* trigonal Cu2InGaO4 (No. 164): SevenNet-0+D3(BJ) (machine-learned potential) E_form -1.23 eV/atom
* orthorhombic In4TeSe2S (No. 42): DFT (PBE) (remark: doubtful: it includes the strain energy of another functional's geometry) E_form -0.36 eV/atom
* orthorhombic CoRu2Si6 (No. 71): DFT-LDA (remark: doubtful: it includes the strain energy of another functional's geometry) E_form -0.47 eV/atom
* monoclinic LiAgP2S6 (No. 5): DFT (PBEsol) E_form -0.39 eV/atom
* trigonal Mg6O4SeS (No. 164): SevenNet-0 (machine-learned potential) E_form -2.01 eV/atom
* rhombohedral AgSbSSe (No. 160): MACE-MPA-0 (machine-learned potential) E_form -0.07 eV/atom
* WMo2S6, sheet: DFT (PBE) E_form -0.87 eV/atom
* GaAl3As3P (R3m): DFT (PBEsol) E_form -0.43 eV/atom
* BaCaHf2O6 (I4mm): DFT (PBE) E_form -3.38 eV/atom
* cubic perovskite cesium tin triiodide: SCAN (remark: doubtful: it includes the strain energy of another functional's geometry) E_form -1.16 eV/atom
* tetragonal copper gallium oxide (No. 99): MACE-MPA-0 (machine-learned potential) (remark: doubtful: it includes the strain energy of another functional's geometry) E_form -0.92 eV/atom
* trigonal HfSnSSe3 (No. 156): PET-OMat-S+D3(BJ) (machine-learned potential) E_form -0.89 eV/atom